Crystal	Space group	Method	Remark	Result
TlWSbO6	Ima2	HSE06	-	calculated least direct gap 4.36 eV
Tc4O11F6	P-1	r²SCAN+rVV10 with independent particles and HSE06's gap, where absorption reaches 1 per μm	0.38 eV above the gap	photon energy at which absorption reaches 1 per μm 3.46 eV
Ca2LaNbN4	Cm	r2SCAN	-	energy of formation -1.27 eV per atom
GeBrF₇	Amm2	r²SCAN+rVV10	-	volume 15.4 Å³ per atom